Calculated properties

- zinc-blende BP, point defect Ag_{B}: r²SCAN with HSE06 band edges zero-phonon energy for hole capture at a centre of charge -1 1.22 eV, Franck-Condon shift dFC for capture of a hole by a center of charge -1 0.09 eV, average phonon energy for hole capture in charge state -1 83 meV, lower bound on the electron–phonon coupling strength (Huang–Rhys S) for hole capture at defect charge -1 1.0, ΔEb (classical, nonradiative hole capture, q = -1) 3.82 eV, FWHM at 300 K of the luminescence from hole capture by a centre of charge -1 0.21 eV
- bare (110)-oriented NiAl surface, ordered monolayer of the phosphonic acid C2H7O3P (R-PO(OH)2 → RPO3H* + ½ H2, R = ethyl), 4.33 molecules per square nanometre, with 1 in the computational cell: optB88-vdW on rev-vdW-DF2 geometries (remark: not checked against measurements) SAM formation energy per molecule vs the unfunctionalized surface and gas-phase precursor (negative if exothermic) -2.68 eV
- ZrF4 in the amorphous phase, reaction Zr* + 4 F* + SiH4(g) → Zr vacancy + ZrHF3(g) + SiH3F(g) at a top Zr atom (originally bonded to 6 F), surface area of 1.39 nm² per cell: HSE06-D3(BJ)//r²SCAN+rVV10 (remark: r2SCAN+rVV10 missed its lab check on which materials etch; one site of one small amorphous model) overall ΔE per removed atom 3.80 eV
- an extra Ni atom in amorphous silicon oxycarbide with 9% C and no H, charge +2, Fermi level at mid-gap, mean over cells' lowest sites: HSE06 on r²SCAN geometries (remark: not checked against measurements; the glass is a bond-switching model) E_sol (ref. free Ni atom) -0.46 eV
- Sb_S point defect in suspended monolayer GaS: r²SCAN+rVV10 (remark: such values missed their lab check) (1+/0) level relative to the valence band maximum -0.09 eV, (1+/0) level's depth below the conduction band minimum 2.90 eV, (+1/0) charge transition level relative to the vacuum level -6.59 eV, (0/1−) level relative to the valence band maximum 1.00 eV, (0/1−) level's depth below the conduction band minimum 1.81 eV, (0/-1) charge transition level relative to the vacuum level -5.50 eV
- reaction EtCpH* → (EtCp)* + H* on Al-terminated Ni2Al3(10-11), EtCpH: 1-ethylcyclopentadiene: RPBE//rev-vdW-DF2 (remark: not checked against measurements) ΔE_rxn (species adsorbed separately) -0.26 eV
- pre-reaction complex of the gas-phase oxidative addition Ir(Me-amd)(CO)2 + HI → IrH(Me-amd)I(CO)2, singlet; Me-amd: N,N'-dimethylacetamidinate: PBE0-D3(BJ)//ωB97X-D3(BJ) (remark: not checked against measurements) enthalpy change from the free reactants at 298 K -54.4 kJ mol⁻¹
- anatase O2Ti, point defect Ni_{Ti}, N↑ − N↓ equivalent to 0 μB at q = 0 and 1 μB at q = -1: HISS (remark: the same atoms are lower as another defect; the host also self-traps holes; such values missed their lab check) vertical emission energy for radiative hole capture at charge state -1 0.26 eV, optical ionization energy (vertical) for hole detrapping from charge 0 2.39 eV
- Hf(N(CH3)2)3(NH2)Cp adsorbed on Hf/N-terminated HfN(100): r²SCAN+rVV10//rev-vdW-DF2 (remark: the same calculation in rev-vdW-DF2 missed its lab check) E_form using solid Hf and CH4, NH3 and H2 gases as references 5.34 eV
- thermal ALD of Pt on Pt(111) from Pt(acac)2, then HI, then H2, doses: 10 Pa for 2 s then 100 Pa for 10 s then 100 Pa for 10 s, with 5 s purges, acac: acetylacetonate: a mean-field microkinetic model on rev-vdW-DF2 (worse than guessing on published processes) (remark: this model missed its lab check; the model has no sink for the precursor's carbon, so any that stays limits growth; the precursor may go on decomposing, so the real window may end far lower; the film may be impure; by-products leave only because the model's crowding weakens their binding; the window has gaps) onset temperature of the ALD window in a scan from 50 to 400 °C 150 °C
- interstitial H in amorphous In-Mg oxide (In:Mg = 5:1), 145-atom sample no. 6: HSE06 + transition-state theory with r²SCAN prefactors (remark: a learned potential made the glass; the activation energy is too high, to judge by measurements on In-Ga-Zn oxides) common logarithm of the defect's diffusion coefficient in cm² s⁻¹, charge state +1, 100 °C -21.8, common logarithm of the defect's diffusion coefficient in cm² s⁻¹, charge state +1, 200 °C -17.5, common logarithm of the defect's diffusion coefficient in cm² s⁻¹, charge state +1, 300 °C -14.6, common logarithm of the defect's diffusion coefficient in cm² s⁻¹, charge state +1, 400 °C -12.6
- hydroxylated m-HfO2(-111) with 2.3 terminal and 2.3 bridging OH groups per nm², band of the bend of OH bonded to two Hf (the 4th highest in wavenumber of 4 such; one mode per cell) at the reacting site after the step O-H* + Si(nPr)Cl3 → O-Si(nPr)Cl2* + HCl, in-plane cell area of 1.3 nm²: r²SCAN+rVV10 (remark: not checked against measurements; the product may have lower forms) out-of-plane IR intensity per cell 4.8 km/mol
- protolytic elimination of HCl from GeCl3I + HI to form GeCl2I2 in the gas phase: PW6B95-D3(BJ)//ωB97X-D3(BJ) reaction enthalpy ΔHr (298 K) -11.3 kJ mol⁻¹
- α-quartz SiO2(10-10) with 7.6 vicinal silanols per nm², etch step (*O)2SiF2 + HF(g) + H2O(g) → (*O)SiF3 + *OH + H2O(g) (HF breaking the Si-O back bond, with H2O as the proton's relay; once the site has reacted with 1 HF), simulation cell of 1.31 nm²: HSE06-D3(BJ)//r²SCAN+rVV10 computed pre-reaction bandgap of the thin slab with surface states 7.31 eV, vacuum-referenced highest occupied eigenvalue of the slab prior to the step -9.23 eV, E_LUMO − E_vac of the slab before reaction -1.92 eV, computed band gap Eg of the thin slab after reaction (surface states included, any gas-phase product removed) 7.14 eV, E_HOMO − E_vac of the slab (after the step, any gaseous product desorbed) -9.37 eV, slab LUMO energy vs. vacuum after reaction, with any gas-phase product removed -2.23 eV
- amorphous In-Zn oxide (In:Zn = 1:3), O atom (bonded to 3 In; 2.67 Å from the defect) at an O vacancy with one H 2.4 Å away (charge -1; as H on metal; the missing O was bonded to 1 In and 3 Zn; the metals nearest to the vacant site are In at 1.7 Å, Zn at 1.8 Å, Zn at 2.0 Å, Zn at 2.3 Å and In at 3.3 Å): r2SCAN (remark: not checked against measurements; a learned potential made the glass; it may ionize in a larger cell; metals trap two of the electrons, and in HSE06 such forms are almost never as stable as charge +1; without the cell's charged background, about 0.2 eV higher per unit of positive charge; with the core hole its sign may differ) initial-state O 1s core-level binding energy shift relative to the O average in the defect-free film -1.02 eV, initial-state ΔBE(O 1s) vs. the same atom without the defect -0.22 eV
- O vacancy in the near-interface region of amorphous SiO2 on a single MoS2 layer, site in the amorphous SiO2 film, 6.5 Å off interface 2, CN = 2 (Si): HSE06+D3(BJ) (remark: one site in one model; this method missed its lab check) Fermi contact coupling of 29Si at the atom carrying the most spin, charge state +1 -1214.4 MHz
- gallium zinc oxide (amorphous, 2 Ga per 1 Zn), O atom (bonded to 3 Ga; 2.64 Å from the defect) (the lower in shift of 2 such) at an O vacancy holding one H (charge +1; as H on metal; the missing O was bonded to 2 Ga and 1 Zn; nearest metals Zn at 1.7 Å, Ga at 1.8 Å, Ga at 3.1 Å, Ga at 3.3 Å and Ga at 3.3 Å): r2SCAN (remark: not checked against measurements; a learned potential made the glass; without the cell's charged background, about 0.2 eV higher per unit of positive charge; with the core hole its sign may differ) initial-state O 1s core-level binding energy shift relative to the O average in the defect-free film -0.38 eV, initial-state ΔBE(O 1s) vs. the same atom without the defect 0.02 eV
- aqueous Sc-O scission with HF as the etching species (ScF2(H2O)-OSc(OH)2(H2O) cluster for Sc2O3), with 3 extra explicit water molecules and 1 M etchant, route where the new group first attaches to the metal: ωB97M-V/C-PCM//B3LYP-D4 (remark: this method missed its lab check; the metal has fewer neighbors than in many solids, so may react far more easily than its film; the metal may hold too few waters; ωB97M-V's barriers on metals are below measured ones; forms with a further bridge, which can be much lower, were left out) Δ‡G at 25 °C (greatest increase from the reactants or any preceding local minimum) 49.3 kJ mol⁻¹, log10 of the reaction rate per bond in 1/s from the Eyring equation at 25 °C with 1 M etchant 4.2
- CdTe, point defect Ta_{Cd}: DD-RSH-CAM 0–0 transition energy for electron capture starting from charge state +2 1.48 eV, relaxation energy for electron capture in charge state +2 0.22 eV, mean phonon energy of the q → q − 1 electron-capture transition with q = +2 17 meV, lower-bound Huang-Rhys factor for capture of an electron by the defect with charge +2 12.7, classical barrier height Eb for radiationless electron capture at defect charge +2 1.86 eV, free-to-bound emission peak (radiative electron capture, initial q = +2) 1.27 eV
- amorphous In-Zn oxide (In:Zn = 1:5), Zn atom (bonded to 4 O; 2.66 Å from the defect) at interstitial H (charge -1; as H on metal; nearest metals In at 1.8 Å, Zn at 2.7 Å, In at 2.8 Å, Zn at 2.9 Å and Zn at 2.9 Å): HSE06 on r²SCAN geometries (remark: such values missed their lab check; a learned potential made the glass; usually not the lowest form at this charge; includes a lasting rearrangement of the glass) ⁶⁷Zn quadrupolar coupling constant C_Q -21.9 MHz
- diamond cubic Si in Fd-3m, In on Si's site next to S on Si's site, charge 0, spin 1/2, about C3v symmetry, nucleus: Si with 4 Si at 2.35 to 2.36 Å, 3.86 Å from the atom with the most spin, mean of 3 alike: DD-PBE0 on HSE06 geometries (remark: probably depends on the cell's size) ∫(ρ↑ − ρ↓) dV over the atom's Voronoi cell 0.008 electrons
- amorphous In-Zn oxide (In:Zn = 5:1), O atom (bonded to 4 In; 3.50 Å from the defect) at an O vacancy (charge +2; the missing O was bonded to 3 In; nearest metals In at 2.3 Å, In at 2.4 Å, In at 2.4 Å, In at 3.2 Å and In at 3.5 Å): r2SCAN (remark: such values missed their lab check; a learned potential made the glass) C_Q (e²qQ/h) of ¹⁷O 2.82 MHz, electric field gradient asymmetry parameter 0.42
- β-N4Si3 in P6_3/m, hexagonal, Ge_{Si}–P_{Si} pair, N↑ − N↓ equivalent to 1 μB at q = -2 and 0 μB at q = -3: DD-r²SCAN + one-dimensional multiphonon theory with HSE06 coupling (remark: it has rearranged away from the named sites; one charge is never the lowest (negative U); the pair isn't bound at some charges; the repulsion is overstated; such values missed their lab check badly, and real capture can be far faster) direct NMP electron capture cross section, 300 K, charge state -2 7.2e-21 cm²
- the reaction CH3CH2OH* → CH3CH2O* + H* on Mo(110) precovered with 2.9 (CH3)3CN per nm², 1.75 nm² cell: optB88-vdW//rev-vdW-DF2 (remark: not checked against measurements) ΔE_rxn (species adsorbed separately) -1.52 eV
- gaseous CrO3, name: chromium trioxide: CCSD(T)//ωB97X-D3(BJ) (remark: a large triples correction; spin-contaminated) adiabatic electron affinity Eea 3.56 eV
- amorphous phase of In-Ga-Zn-O with 1:1:2 cation stoichiometry, O atom (bonded to 2 In and 2 Zn at 1.90 to 2.20 Å), quenched sample no. 7, free of defects: r2SCAN (remark: such values missed their lab check; a learned potential made the glass) C_Q (e²qQ/h) of ¹⁷O -1.83 MHz, electric field gradient asymmetry parameter 0.56
- GaInO4Zn in P2/m, monoclinic, gallium-site vanadium, Ga and Zn ordered in rows, charge 0, spin 1, about Cs symmetry, nucleus: O with 1 V at 1.89 Å, 2 Zn at 1.98 Å and 1 Ga at 2.15 Å, 1.89 Å from the atom with the most spin: HSE06 isotropic part of the ¹⁷O hyperfine tensor 3.26 MHz, ¹⁷O dipolar hyperfine coupling T (A∥ = a_iso + 2T) -2.15 MHz, eQV_zz/h at the ¹⁷O nucleus 2.20 MHz, asymmetry parameter η 0.32, ∫(ρ↑ − ρ↓) dV over the atom's Voronoi cell 0.015 electrons, s contribution to the site's PAW-sphere spin magnetisation -0.001 electrons
- zinc blende GaN with Be on 4.17% of the cation sites and Zr on 4.17% of the cation sites, stress-free, one quasi-random Ga44Be2Zr2N48 cell: r²SCAN+rVV10 CN_eff(N) 4.0, mean bond length at N sites 1.944 Å
- silicon–fluorine bond scission in Si(OH)3-F on reaction with OH⁻ under aqueous conditions, no additional explicit waters, 1 M etchant, associative pathway: PBE0-D3(BJ)/SMD//B3LYP-D4 (remark: this method missed its lab check; with so few waters the separated reactants lie too high, so the etchant seems too reactive) ΔGRC relative to isolated reactants (T = 25 °C) -70.5 kJ mol⁻¹, ΔG_TS1 referenced to the separate reactants (Si–O bond making and H transfer, T = 25 °C) -11.4 kJ mol⁻¹, G_rel of the intermediate (adduct, 25 °C, separated reactants as reference) -70.2 kJ mol⁻¹, Gibbs free energy of TS2 (Si–F bond cleavage) relative to the separated reactants at 25 °C -47.8 kJ mol⁻¹, G(product complex) − G(separated reactants) at 25 °C -71.2 kJ mol⁻¹
- bare Co(0001), Al atom (bonded to 4 Co of the surface) of the adsorbed product of the step AlMe* → Al* + Me* (earlier: AlMe3 monomer dissociates at its bond to Me, then the fragment gives Me to the face), coverage 1.19 per nm²: PBEsol ΔSCF on r²SCAN+rVV10 geometries (remark: not checked against measurements; the product may have lower forms) core-level Al 2p3/2 binding-energy shift (relative to Al bonded to 3 C in gaseous AlMe3, after adding the adsorbate-free surface's work function) -1.85 eV
- SiH2I2 on Si-terminated NbSi2(10-12) with 9.1 Cl atoms per nm² preadsorbed, in-plane cell area 1.53 nm²: rev-vdW-DF2 (remark: this method missed its lab check on clean surfaces; the surface itself rearranges; the layer rearranges into a lower form than its reference; it may split as it lands; the layer has a lower arrangement that the search missed; the search may have missed a lower arrangement of the layer; may include a further rebuilding of the surface) adsorption energy E_ads (negative = bound) -0.38 eV
- cubic Y2O3 in Ia-3, Ge on Y's site next to interstitial O, in its lowest form at each charge: HSE06 (remark: the supercell may bias an open shell's anisotropy; not checked against measurements) lowest (most negative or least positive) strain derivative of the formation energy among defect orientations, (001) biaxial tension, charge state +2, Fermi level at the valence band maximum 2 meV/%, upper bound over defect orientations of the formation energy change per unit tensile biaxial strain in the (001) plane, charge +2, Fermi level at VBM 50 meV/%, strain derivative of the defect formation energy for uniaxial stress along [110] (tensile strain positive), charge state +2, EF at the VBM, minimum over defect orientations -38 meV/%, max. dE_f/dε over orientations (uniaxial stress ∥ [110], tensile ε > 0, q = +2, EF = E_VBM) 40 meV/%